Crystal	Space group	Case	Theory	Remark	Result
monoclinic HfO2	-	substitutional P impurity at the Hf site, charge +1, C1 symmetry, local vibrational mode: the 3rd highest of 4, mainly a stretch of O-P	PBEsol at r2SCAN's lattice	its lab check passed, but had no case like this	harmonic wavenumber 924 cm-1
gaseous Zn(SH)⁺	-	singlet, cation of: (sulfanyl)zinc	ωB97X-D3(BJ)	-	harmonic wavenumber (mode 1 of 3 in ascending order) 421 cm-1; harmonic wavenumber (mode 2 of 3 in ascending order) 738 cm-1; harmonic wavenumber (mode 3 of 3 in ascending order) 2707 cm-1
SiO2 (amorphous, surface OH: 4.1 nm⁻²)	-	band of the O-H stretch of OH bonded to Si (2 modes per cell) at the reacting site before the step O-H* + SiMe3(NMe2) → O-SiMe2(NMe2)* + CH4, simulation cell of 1.5 nm²	r2SCAN+rVV10	such values missed their lab check in r2SCAN+rVV10; one small patch, and a learned potential made the glass	harmonic wavenumber (intensity-weighted mean) 3843 cm-1; anharmonic wavenumber (Morse estimate) 3657 cm-1; harmonic wavenumber with D in place of H 2799 cm-1
diamond cubic Si	Fd-3m, no. 227	defect pair of interstitial F and a substitutional B dopant, charge 0, C1 but nearly Cs symmetry, local vibrational mode: the 3rd highest of 4	DFT (r2SCAN)	-	harmonic wavenumber 606 cm-1; harmonic wavenumber (64-site cell, one k-point) 605 cm-1; harmonic wavenumber (¹⁰B in place of ¹¹B at the defect's B) 630 cm-1